| formula | space group | system | theory | remark | result |
|---|---|---|---|---|---|
| conversion of Ru(acac)2(CO)2* to co-adsorbed Ru(acac)(CO)2* and acac* on Ru(10-15) covered beforehand with 5.9 Al per nm² | - | 1.69 nm² cell, acac: acetylacetonate | RPBE//rev-vdW-DF2 | the barrier may be too high, as the path starts above the reactants' lowest state; an earlier saddle may be higher | energy barrier for the surface reaction from the adsorbed initial state 0.58 eV; ETS relative to the gas-phase reactant -0.84 eV |
| HfZrO4 | Pc | Au atom occupying a Hf lattice site, polar orthorhombic phase, Hf and Zr in alternate (001) planes, charge 0, spin 1/2, about C1 symmetry, nucleus: O with 1 Au at 2.05 Å, 1 Hf at 2.19 Å and 2 Zr at 2.20 to 2.32 Å, 2.56 Å from the atom with the most spin | r2SCAN on HSE06 geometries | - | ¹⁷O nuclear quadrupole coupling e²Qq/h -6.17 MHz; spin density integrated over the atom's Voronoi cell 0.030 electrons |
| reactant complex of the gas-phase silylation MoH2Cp2 + Si2Cl6 → MoH(SiCl3)Cp2 + SiHCl3 | - | singlet | PW6B95-D3(BJ)//ωB97X-D3(BJ) | not checked against measurements | enthalpy at 298 K with respect to the infinitely separated reactants -26.5 kJ mol⁻¹ |
| aqueous-phase Si–O bond cleavage by H2O, aided by NH3, in the SiO_xN_y model cluster Si(NH2)2(OH)-OSiH3 | - | 3 further explicit waters, etchant at 1 mol/L, associative path | r2SCAN-D4/SMD//B3LYP-D4 | this method missed its lab check | Gibbs energy ΔG at 25 °C of the third intermediate (an adduct) referenced to infinitely separated reactants -13.9 kJ mol⁻¹; G(TS4) − G(separated reactants) at 25 °C (TS4 involving 2 H transfers) 12.4 kJ mol⁻¹; Gibbs free energy change from the separated reactants to the fourth intermediate (an adduct) at 25 °C 0.2 kJ mol⁻¹; Gibbs energy of the fifth transition state relative to the separated reactants (Si-O forms, 25 °C) 45.7 kJ/mol; G_rel of the 5th intermediate (adduct, T = 25 °C, referenced to separated reactants) -21.6 kJ mol⁻¹; ΔG(TS6, Si–O cleavage) vs. separated reactants at 25 °C 38.7 kJ mol⁻¹ |
| saddle point for the gas-phase WOCl2I2 + HI → WOClI3 + HCl protonolysis reaction | - | singlet path | ωB97X-D3(BJ) | - | H···Cl separation in the nascent bond 1.86 angstrom; MBO of the forming H–Cl bond 0.20 |
| silicon segregated at the Ir(111)∥TiN(001) coincidence interface | - | substituting on the most open Ir site, one solute atom per 1.02 nm², matched at 16:11 surface cells, rotated by 4.3°, TiN strained by 3.6% and 0.3% | r2SCAN | not checked against measurements; an idealized interface, with no sites tried inside the TiN | E_seg relative to a substitutional site in bulk Ir (negative if bound) -0.14 eV |
| amorphous In-Ga-Zn-O (In:Ga:Zn = 3:2:1) | - | Ga atom (neighbours O at 1.83, 1.86 and 1.89 Å; H at 1.63 Å; nearest metal Zn at 3.22 Å; 1.63 Å from the defect) at an O vacancy holding one H (charge -1; as H on metal; the missing O was bonded to 1 In, 1 Ga and 1 Zn; nearest metals Zn at 1.9 Å, Ga at 1.9 Å, In at 2.2 Å, Ga at 3.2 Å and In at 3.7 Å) | HSE06 ΔSCF on r2SCAN geometries | not checked against measurements; a learned potential made the glass; metals trap two of the electrons, and in HSE06 such forms are almost never as stable as charge +1; without the cell's charged background, about 0.2 eV higher per unit of positive charge | core-electron binding energy shift ΔCEBE of Ga 2p from the Ga mean in the defect-free film 0.25 eV |
| Ti(NMe2)4 adsorbed on bare rutile TiO2(110) | - | coverage 0.87 per nm², intact | r2SCAN+rVV10 | not checked against measurements; partly dissociated, with a bond stretched by over 18%; depends on the slab's thickness; at best metastable, as a reacted form is lower in r2SCAN+rVV10 | E_slab+ads − E_slab − E_ads,free -1.47 eV |
| dissociation of adsorbed HCHO into adsorbed CH2 and O on Si/Ti-terminated C54 TiSi2(131) (a < b < c setting) | - | - | RPBE//rev-vdW-DF2 | - | energy barrier for the surface reaction from the adsorbed initial state 0.86 eV; ETS relative to the gas-phase reactant -0.80 eV |
| hydroxylated α-cristobalite SiO2(101) (single silanols, 4.9 OH/nm²) | - | reaction O-H* + SiCl4 + pyridine → O-SiCl3* + pyridine·HCl (first ligand exchange), 1.63 nm² cell | transition-state theory on rev-vdW-DF2//r2SCAN+rVV10 | r2SCAN+rVV10 missed its lab check on barriers | log10(k/s⁻¹) from the adsorbed state at 100 °C 3.8; log10(k/s⁻¹) from the adsorbed state at 200 °C 5.4; log10(k/s⁻¹) from the adsorbed state at 300 °C 6.5; log10(k/s⁻¹) from the adsorbed state at 400 °C 7.3 |
| wurtzite AlN | - | Mg–vacancy complex (Mg_Al–V_N), charge -1, spin 1/2, about Cs symmetry, nucleus: N with 4 Al at 1.87 to 1.91 Å, 4.87 Å from the atom with the most spin, mean of 2 alike | DD-PBE0 on HSE06 geometries | - | isotropic part of the nitrogen-14 hyperfine tensor 21.6 MHz; axial part b of the ¹⁴N hyperfine interaction (A∥ = a_iso + 2b) 1.88 MHz; ¹⁴N quadrupole coupling constant e²qQ/h -0.08 MHz; spin density integrated over the atom's Voronoi cell 0.046 electrons |
| [La(C2H7O7P2)(H2O)7]2+ (solvent: water) | - | capped square antiprismatic, singlet, ligand bound by 2 phosphoryl O, protonated at alcohol O and phosphoryl O ×3; ligand, in any protonation state: 1-hydroxyethane-1,1-diphosphonate | ωB97M-V/SMD//B3LYP-D4 with no outer waters | - | energy of the highest occupied molecular orbital -10.357 eV; LUMO energy (may be a diffuse state) 0.296 eV; solvation free energy (continuum model) -892.0 kJ mol⁻¹; electric dipole moment with respect to the center of mass 17.00 D |